First-principles data

cubic SrPbFeNbO$_6$ (F$\bar{4}$3m, #216); HSE06 hybrid DFT (remark: not the ground state); lowest optical phonon at the zone centre (negative if imaginary) -114.4 cm⁻¹
orthorhombic Lu$_2$NiZn (Amm2, #38); DFT (PBEsol); lowest optical phonon at the zone centre (negative if imaginary) 82.24 cm⁻¹
KMg4Sb3 (P4/mmm), at 2 GPa; DFT (PBEsol); lowest optical phonon at the zone centre (negative if imaginary) 58.72 cm⁻¹
rhombohedral BeCd$_3$S$_2$Se$_2$ (R3m, #160); r2SCAN meta-GGA; lowest optical phonon at the zone centre (negative if imaginary) 28.48 cm⁻¹